{"compound": "Sc3PdNi2", "space_group": "P4/mmm", "method": "LDA (VWN)", "density of states N(E) averaged over approximately E_F ± 0.2 eV [states/eV per atom]": 0.626}
{"compound": "SrNbF6", "space_group": "Fm-3m, No. 225", "method": "GGA-PBEsol", "density of states N(E) averaged over approximately E_F ± 0.2 eV [states/eV per atom]": 1.741}
{"compound": "Pd2Au3In2", "space_group": "C2/m", "method": "PBEsol+SOC", "density of states N(E) averaged over approximately E_F ± 0.2 eV [states/eV per atom]": 0.295}
{"compound": "ordered TiCuGe0.5Si0.5Sb", "space_group": "P-4m2, No. 115", "system": "constrained to the Zr2Cu2GeSiSb2 lattice", "method": "GGA-PBEsol", "density of states N(E) averaged over approximately E_F ± 0.2 eV [states/eV per atom]": 0.371, "G_Hill [GPa]": 36.14, "Young's modulus (Voigt–Reuss–Hill average) [GPa]": 92.98, "elastic stiffness constant C11 [GPa]": 127.3, "elastic stiffness constant C12 [GPa]": 52.57, "elastic stiffness constant C13 [GPa]": 56.10}
{"compound": "D022 VAl3", "method": "WC", "density of states N(E) averaged over approximately E_F ± 0.2 eV [states/eV per atom]": 0.252, "mean carrier speed at the Fermi energy [10⁵ m/s]": 2.004}
{"compound": "Mg6Pd2AlGa", "space_group": "Pmm2", "system": "+0.5% uniaxial strain along [010]", "method": "vdW-DF-cx", "density of states N(E) averaged over approximately E_F ± 0.2 eV [states/eV per atom]": 0.365}
{"compound": "MgZrZn", "space_group": "P4/nmm, No. 129", "method": "HSE", "density of states N(E) averaged over approximately E_F ± 0.2 eV [states/eV per atom]": 0.485}
{"compound": "TiPt2S2Se4", "space_group": "P3m1, No. 156", "system": "at 0.5 GPa", "method": "rev-vdW-DF2", "density of states N(E) averaged over approximately E_F ± 0.2 eV [states/eV per atom]": 0.252}
{"compound": "Cu3Co4Si", "space_group": "I4/mmm", "method": "optPBE-vdW", "density of states N(E) averaged over approximately E_F ± 0.2 eV [states/eV per atom]": 1.150, "near-E_F spin polarization [%]": -64.90, "largest local magnetic moment (spin contribution) [μB]": 0.840}
{"compound": "CrFe3PtNi", "space_group": "Pm", "method": "GGA-PBEsol", "remark": "doubtful", "density of states N(E) averaged over approximately E_F ± 0.2 eV [states/eV per atom]": 1.070, "near-E_F spin polarization [%]": -18.51, "largest local magnetic moment (spin contribution) [μB]": 2.450}
{"compound": "TaP", "space_group": "Fm-3m", "method": "N12-SX", "density of states N(E) averaged over approximately E_F ± 0.2 eV [states/eV per atom]": 0.541, "mean carrier speed at the Fermi energy [10⁵ m/s]": 9.166, "E − E(I41md) [meV/atom]": 625.9}
{"compound": "Al2CoCu2", "space_group": "I4/mmm", "method": "r²SCAN", "density of states N(E) averaged over approximately E_F ± 0.2 eV [states/eV per atom]": 0.261, "near-E_F spin polarization [%]": 22.53, "largest local magnetic moment (spin contribution) [μB]": 0.751}
{"compound": "SmNiSi", "space_group": "I41md, No. 109", "method": "r²SCAN", "density of states N(E) averaged over approximately E_F ± 0.2 eV [states/eV per atom]": 1.468, "near-E_F spin polarization [%]": 58.60, "largest local magnetic moment (spin contribution) [μB]": 5.183}
{"compound": "CaFeIrGe2", "space_group": "I-4m2, No. 119", "system": "+1.5% equibiaxial strain in (100)", "method": "GGA-PBEsol", "density of states N(E) averaged over approximately E_F ± 0.2 eV [states/eV per atom]": 0.742, "near-E_F spin polarization [%]": -54.64, "largest local magnetic moment (spin contribution) [μB]": 0.983, "strain energy [meV/atom]": 4.788, "mean biaxial stress (tension positive) [GPa]": 2.910}
{"compound": "NbCr3Al2C2", "space_group": "P3m1", "method": "MS-PBEl", "density of states N(E) averaged over approximately E_F ± 0.2 eV [states/eV per atom]": 0.584}
{"compound": "W3S2", "space_group": "I4/mmm, No. 139", "method": "HSE03+SOC", "density of states N(E) averaged over approximately E_F ± 0.2 eV [states/eV per atom]": 0.721}
{"compound": "Ti2Fe3Al", "space_group": "P4/mmm, No. 123", "system": "+2% strain applied along the [001] axis", "method": "optB88-vdW", "density of states N(E) averaged over approximately E_F ± 0.2 eV [states/eV per atom]": 0.905}
{"compound": "In4SeS", "space_group": "Amm2", "system": "+1.5% biaxial strain in the (001) plane", "method": "HSE", "density of states N(E) averaged over approximately E_F ± 0.2 eV [states/eV per atom]": 0.174, "strain energy [meV/atom]": 2.510, "mean biaxial stress (tension positive) [GPa]": 1.002}
{"compound": "TaV5Rh2", "space_group": "P-4m2, No. 115", "system": "-1% equibiaxial strain in (001)", "method": "HSE", "remark": "doubtful: the average over energy may be far from the value at the Fermi level itself, and can even change the other way", "density of states N(E) averaged over approximately E_F ± 0.2 eV [states/eV per atom]": 0.303}
{"compound": "ordered LuSe0.8S0.2", "space_group": "I4/mmm, No. 139", "method": "HSE", "density of states N(E) averaged over approximately E_F ± 0.2 eV [states/eV per atom]": 0.313}
{"compound": "CeZnGe", "space_group": "P63/mmc", "method": "HSE", "density of states N(E) averaged over approximately E_F ± 0.2 eV [states/eV per atom]": 0.469, "near-E_F spin polarization [%]": -34.45, "largest local magnetic moment (spin contribution) [μB]": 1.153}
{"compound": "Y2CoPt3Si4", "space_group": "P-4m2, No. 115", "method": "r2SCAN+rVV10", "density of states N(E) averaged over approximately E_F ± 0.2 eV [states/eV per atom]": 0.384, "near-E_F spin polarization [%]": 11.33, "largest local magnetic moment (spin contribution) [μB]": 1.161}
{"compound": "SnSi8C", "space_group": "R3m", "system": "-2.4% uniaxial strain along [11-20], other dimensions held", "method": "LDA", "density of states N(E) averaged over approximately E_F ± 0.2 eV [states/eV per atom]": 0.117}
{"compound": "AgCu", "space_group": "P4/mmm, No. 123", "system": "+1% strain applied along the [100] axis", "method": "AM05", "density of states N(E) averaged over approximately E_F ± 0.2 eV [states/eV per atom]": 0.288}
{"compound": "Ru3NiAl4", "space_group": "Cmmm, No. 65", "system": "-0.8% strain applied along the [001] axis", "method": "mBEEF", "density of states N(E) averaged over approximately E_F ± 0.2 eV [states/eV per atom]": 0.459}
{"compound": "TiCu4Al3", "space_group": "P4/mmm, No. 123", "method": "GGA-PBEsol", "density of states N(E) averaged over approximately E_F ± 0.2 eV [states/eV per atom]": 0.514}
{"compound": "YAuGa", "space_group": "C2/m, No. 12", "method": "PBEsol+SOC", "density of states N(E) averaged over approximately E_F ± 0.2 eV [states/eV per atom]": 0.420}
{"compound": "CmPt2", "space_group": "Fd-3m, No. 227", "system": "at 6 GPa", "method": "WC", "density of states N(E) averaged over approximately E_F ± 0.2 eV [states/eV per atom]": 0.496, "near-E_F spin polarization [%]": -9.29, "largest local magnetic moment (spin contribution) [μB]": 6.627}
{"compound": "VRhCoNi", "space_group": "Pmmm, No. 47", "method": "MS-PBEl", "remark": "doubtful", "density of states N(E) averaged over approximately E_F ± 0.2 eV [states/eV per atom]": 0.439, "mean carrier speed at the Fermi energy [10⁵ m/s]": 3.613, "near-E_F spin polarization [%]": -58.63, "largest local magnetic moment (spin contribution) [μB]": 1.274}
{"compound": "ordered AlP0.2As0.8", "space_group": "R-3m, No. 166", "method": "MVS", "density of states N(E) averaged over approximately E_F ± 0.2 eV [states/eV per atom]": 0.257}
{"compound": "Ag2Cu4Al", "space_group": "Imm2", "method": "LDA", "density of states N(E) averaged over approximately E_F ± 0.2 eV [states/eV per atom]": 0.281}
{"compound": "RuNi2Al3", "space_group": "P-3m1", "method": "GGA-PBEsol", "density of states N(E) averaged over approximately E_F ± 0.2 eV [states/eV per atom]": 0.510, "elastic stiffness constant C11 [GPa]": 315.3, "elastic stiffness constant C12 [GPa]": 139.8, "elastic stiffness constant C13 [GPa]": 103.5, "elastic stiffness constant C33 [GPa]": 357.8, "elastic stiffness constant C44 [GPa]": 32.26}